DFT (r2SCAN) predicts that O at a vacancy trap site in wolfram in Im-3m (O next to 5 W) has a closest O-W contact of 2.06 Å and an off-centre distance of oxygen from the closest ideal tungsten site (vacated) of 1.27 Å. DFT-PBEsol predicts that polar orthorhombic (Pca21) Hf0.5Zr0.5O2 with Gd on 12.5% of the cation sites and compensating vacancies on 3.12% of the O sites ((001) film at 0% biaxial strain, one quasi-random Hf14Zr14Gd4O62 cell, single domain, axis 1 the long one and 3 along the polarization as counted from fluorite) (remark: not checked against measurements) has a clamped-film piezoelectric coefficient d33,f along the film normal of -1.92 pm/V. rev-vdW-DF2 predicts that transfer of OH from adsorbed Mo(OH) to the Mo(321) surface, leaving a Mo adatom (remark: this method missed its lab check) has an activation energy (E_a) relative to the adsorbed reactant state of 0.48 eV. rev-vdW-DF2 gives solid Ru(C6H5O)(C5H5) (C6H5O has SMILES [O-]C=C1C=CC=C1) (molecular crystal, space group P212121, 4 formula units per primitive cell, hypothetical packing copied from the Fe analogue) (remark: this method missed its lab check on differences between like compounds; this functional's sublimation energies depend on the pseudopotentials) a sublimation energy excluding zero-point and thermal contributions of 102.7 kJ mol⁻¹, a sublimation enthalpy ΔH_sub at 298 K of 96.2 kJ mol⁻¹, a cohesive energy of the crystal relative to unrelaxed molecules of 104.8 kJ mol⁻¹ and an intramolecular energy change on going from the crystal conformation to the relaxed gas-phase conformation of -2.1 kJ mol⁻¹. DFT (r2SCAN) predicts that an O atom (of a hydroxyl; neighbours Ga at 1.90 Å (which has 4 O), In at 2.61 Å (6 O); H at 0.984 Å; 0.98 Å from the defect) at interstitial H (charge +1; as a hydroxyl; nearest metals Ga at 2.4 Å, In at 2.6 Å, In at 2.7 Å, In at 2.8 Å and In at 3.1 Å) in amorphous phase of In-Ga-Zn-O with 2:1:3 cation stoichiometry (remark: such values missed their lab check; a learned potential made the glass; the sign means little, as η is near 1) has a ¹⁷O C_Q of 5.60 MHz and an EFG asymmetry parameter η of 0.98. DFT (r2SCAN) predicts that gallium mononitride in P63mc (wurtzite structure, under a constant hydrostatic pressure of 4 GPa, in tension along [0001], other stresses relaxed, stress and strain counted from the hydrostatic state) has an effective elastic modulus of the slowest sound wave at tensile strain ε = 12.5% of 57.2 GPa. HSE06 ΔSCF on r²SCAN+rVV10 geometries gives an Al atom (bonded to 3 C, and to 3 O of the surface) of intact adsorbed AlMe3 on bare α-Al2O3 (0001) substrate (coverage 0.73 per nm²) (remark: its lab check passed, but had no case like this; its calibration, in a metal, may not carry over; at best metastable, as a reacted form is lower) an Al 2p3/2 binding energy (referenced to the vacuum level of the adsorbate-free surface, calibrated to one measured line) of 79.82 eV. RPBE//rev-vdW-DF2 predicts that an adlayer of atomic F on Al/Ir-terminated IrAl(110) (1.02 nm² cell) (remark: not checked against measurements; the surface itself rearranges; may be far too high, as forms that rebuild the surface were set aside) has a mean reaction energy per adsorbate for forming the adlayer from F2(g), at 11.7 nm⁻² of -3.09 eV and a mean reaction energy per adsorbate for forming the adlayer from F2(g), at 13.7 nm⁻² of -3.09 eV. DFT (r2SCAN) gives interstitial Ir (Ir(i)) in m-hafnium dioxide (in its lowest form at each charge) (remark: not checked against measurements) a (+/−) level relative to the valence band maximum of 3.40 eV, a pressure coefficient of the energy separation from the VBM up to the (+1/-1) level of -3 meV/GPa and a d[E_C − ε(+1/-1)]/dP of 8 meV/GPa. ωB97X-D3(BJ) predicts that the gas-phase reaction Ti(N(CH3)2)4 + Si(NH2)4 → Ti(NHSi(NH2)3)(N(CH3)2)3 + HN(CH3)2 (second reactant: a molecular model of an amino group; surface modeled: silicon nitride) has a length of the first reactant's titanium–nitrogen bond undergoing reaction of 1.90 Å, a Mayer bond order of the reacting Ti-N bond in the first reactant of 0.96, a first reactant's Hirshfeld charge on titanium of 0.51 e, a r(H-N) for the reacting bond of reactant 2 of 1.01 Å and a H–N Mayer bond order in the second reactant (reacting bond) of 0.95. DFT (r2SCAN) gives a substitutional C impurity complexed with interstitial C (C(Si)–C(i)) in c-elemental silicon (charge 0, D2d symmetry, atom: the other of the defect's two C, with 1 C and 2 Si as neighbours) (remark: the ground state's spin is unsure) a highest single-atom vibrational wavenumber with all other atoms frozen of 870 cm^-1, a ν̃_E (intermediate-stiffness axis, all other atoms fixed) of 681 cm^-1 and an Einstein-oscillator wavenumber ν̃_E for one atom vibrating along its axis of smallest force constant in an otherwise rigid lattice of 354 cm^-1. r²SCAN ΔSCF gives an O atom (neighbours Ga at 1.88 Å (which has 5 O), Zn at 2.00 Å (5 O), In at 2.10 Å (5 O), In at 2.17 Å (5 O)) in InGaZnO4 in the amorphous state (defect-free, quenched sample 1) (remark: not checked against measurements; a learned potential made the glass) an O 1s core-level shift (CLS) from the mean O binding energy in the pristine film of -0.16 eV. rev-vdW-DF2 predicts that CH adsorbed on Ir(111) precovered with 16.5 Si per nm² (1.03 nm² cell) (remark: this method missed its lab check on clean surfaces; the surface itself rearranges; the layer rearranges into a lower form than its reference; the layer has a lower arrangement that the search missed; the layer is metastable) has a formation energy relative to CH4(g) and H2(g) of -0.06 eV and a coverage-induced change in adsorption energy from the clean surface (positive if weaker) of -0.47 eV. r²SCAN+rVV10 predicts that a shorted capacitor of wurtzite AlN (0001) between TiN(110) electrodes (8 cation planes thick, rock-salt TiN strained to fit the film, abrupt single-domain model, planes counted from the interface that the polarization points away from) (remark: not checked against measurements; the electrode is strained by up to 6.0%) has an out-of-plane polar cation–anion displacement in cation layer 1 of 0.56 Å, an out-of-plane polar cation–anion displacement in cation layer 2 of 0.55 Å, an out-of-plane polar cation–anion displacement in cation layer 3 of 0.56 Å, an out-of-plane polar cation–anion displacement in cation layer 4 of 0.56 Å, an out-of-plane polar cation–anion displacement in cation layer 5 of 0.56 Å and an out-of-plane polar cation–anion displacement in cation layer 6 of 0.56 Å. ωB97X-D3(BJ) gives gaseous NbMe⁻ (quartet, anion of: methylniobium) (remark: a ground state's spin is unsure) a zero-point energy correction of 0.882 eV, a lowest harmonic vibrational wavenumber of 362 cm^-1 and a highest harmonic frequency of 3039 cm^-1. HSE06 + Boltzmann transport with a constant mean free path predicts that AgMo6Te6 in C2/m (r2SCAN structure, axes b < c < a) (remark: the same calculation in r2SCAN missed its lab check; without dispersion, so weakly bound layers or chains may lie too far apart; the mean Hall coefficient's sign depends on the scattering that is assumed; so anisotropic that a polycrystal's value can lie far from the mean) has an ordinary ⟨R_H⟩ (295 K, B → 0, orientation average) of 12.2 ×10⁻¹⁰ m³/C. r²SCAN+rVV10 predicts that one He atom in densified amorphous SiO2 network (at one cell's bottleneck, in a ring of 8 Si and 8 O atoms, centred 1.91 Å from the nearest atom of the undisturbed glass, closest contact He to O 2.16 Å, at the transition state) (remark: the glass is a bond-switching model) has a harmonic wavenumber ν̃ of the highest-frequency guest mode in a rigid glass matrix of 590 cm^-1 and a 2nd highest guest harmonic frequency in the frozen-host approximation of 300 cm^-1. DFT (r2SCAN) gives the γ-line for a rigid shift of 1/3[2-1-10] on the (01-11) plane of zirconium boride in P6/mmm (between atomic planes 1.45 Å apart) (remark: not checked against measurements) a γ_us (normal relaxation only) of 4112 mJ/m², a fractional slip displacement at the energy maximum, relaxed only along the plane normal of 0.5 and an ideal shear strength (atoms relaxed only normal to the slip plane) of 45.29 GPa. r²SCAN+rVV10 gives the hydroxylated (0001) face of hexagonal-phase La2O3 in a rearranged configuration with OH, after adsorbing 5.0 molecules of HCl per square nanometer (1.20 nm² cell) (remark: a rebuilt layer, which a real surface needn't reach; from a provisional projection) a mean ICOHP per H–O bond, added H with 1 O neighbours of -9.53 eV and an ICOBI bond index of the H–O bonds, averaged over added H with O coordination number 1 of 0.74. DFT (r2SCAN) gives an O atom (bonded to 3 Ga; 3.98 Å from the defect) at an O vacancy holding two H (charge +2; as one H on metal and a hydroxyl; the missing O was bonded to 2 Ga and 2 Zn; nearest metals Ga at 1.8 Å, Zn at 2.2 Å, Ga at 2.3 Å, Zn at 2.5 Å and Ga at 3.2 Å) in a-GaZnO (Ga:Zn = 5:1) (remark: not checked against measurements; a learned potential made the glass; without the cell's charged background, about 0.2 eV higher per unit of positive charge; with the core hole its sign may differ) an initial-state O 1s binding energy relative to the average for oxygen in the defect-free film of 0.06 eV and an initial-state contribution to the O 1s binding energy shift, referenced to the same atom with no defect present of 0.26 eV. CCSD(T)//ωB97X-D3(BJ) gives the gas-phase dissociative electron attachment e⁻ + Ru(CO)(CNMe) → Ru(CO) + CNMe⁻ (as loosely held pieces) (CNMe: methyl isocyanide) (remark: not checked against measurements; some of this molecule's thresholds have a large triples correction; a ground state's spin is unsure) an E_th (thermochemical, 0 K) of 2.14 eV. rev-vdW-DF2 gives the reaction TiCl4* + Si* → TiCl3* + SiCl* on Si-terminated C54-TiSi2(111) (remark: this method puts whole depositions too far uphill; the surface itself rearranges) a ΔE_rxn (species adsorbed separately) of -0.11 eV. ωB97M(2)//PBE0-D3(BJ) predicts that the gas-phase reaction RhH(PF3)4 + NH3 → Rh(NH2)(PF3)4 + H2 (remark: not checked against measurements; a species has a lower, rearranged form) has a reaction enthalpy at 298 K of 303.0 kJ mol⁻¹. ωB97X-D3(BJ) predicts that gaseous WCp(CO)2⁺ (singlet, cation of: dicarbonyl(cyclopentadienyl)tungsten) (remark: a ground state's spin is unsure) has a Hirshfeld charge on W of 0.50 e, a Hirshfeld (stockholder) charge of coordinated cyclopentadienyl of 0.37 e and a Hirshfeld charge on each CO ligand of 0.06 e. CCSD(T)//ωB97X-D3(BJ) gives the gas-phase dissociative electron attachment e⁻ + MoSCl2 → MoCl2⁻ + S (remark: not checked against measurements; a large triples correction) an E_th (thermochemical, 0 K) of 2.23 eV. r²SCAN+rVV10 gives the reaction BH3(g) → BH2* + H* (dissociative adsorption; BH2 goes to the Si atom and H to the P atom) at the two atoms of one dimer (bare Si and bare P) on unpassivated, adsorbate-free Si(001) surface, 2×1 (2.36 nm² cell) a d(B-Si) of the new bond, product of 1.97 Å and a d(H-P) of the new bond, product of 1.42 Å. LAK on r²SCAN geometries predicts that GaN (space group P6_3mc) doped with 9.2×10²⁰ cm⁻³ of O replacing 2.08% of the N atoms (periodic array of neutral dopants, at the undoped r2SCAN lattice, no spin-orbit coupling) (remark: not checked against measurements) has a band velocity at E_F normalised to the undoped value after correction for band folding by the dopant array of 0.98, a spectral weight of the unfolded band at the Fermi surface of 88 %, a relative O weight in the band's Fermi-surface states of 3.1 % and a host band weight on the substitution site before doping (at the Fermi surface) of 1.3 %. DFT (r2SCAN) predicts that diffusion of Ta along the fcc Cu Σ5 (310)[001] symmetric tilt GB (remark: this method missed its lab check) has an E_seg relative to the most stable bulk Cu site (negative = bound) of -1.10 eV. ωB97M-V//ωB97X-D3(BJ) gives the gas-phase dissociative ionization e⁻ + GaH(OMe)2 → Ga(OMe)2 + H⁺ + 2 e⁻ (remark: not checked against measurements) an E_th (thermochemical, 0 K) of 16.85 eV. r²SCAN+rVV10//rev-vdW-DF2 gives CHCHC on the Si-terminated IrSi(011) surface (axes b < a < c) (remark: the same calculation in rev-vdW-DF2 missed its lab check) a formation energy relative to CH4(g) and H2(g) of 4.24 eV. DFT-PBEsol predicts that a Re-on-Ta substitution (Re(Ta)) in WC-type tantalum(III) nitride (remark: not checked against measurements) has a relaxation volume of -2.3 Å³, a biaxial strain coefficient of the formation energy, (001) plane, tensile strain positive of 59 meV/% and a strain derivative of the defect formation energy under uniaxial tension along [100] of 21 meV/%. ωB97X-D3(BJ) gives gaseous CoHCp(OH)(CO) an electric dipole moment of 3.26 D.